Simulation summary

- Pd2FeSe2 in Ibam: DFT-PBEsol formation energy -0.33 eV per atom
- B3Si in Imma, C substitutional on B (C_B) (site 4 of 4), 1-in-24 replacement: DFT (LDA) (remark: doubtful: it includes the strain energy of another functional's geometry) substitution energy 1.81 eV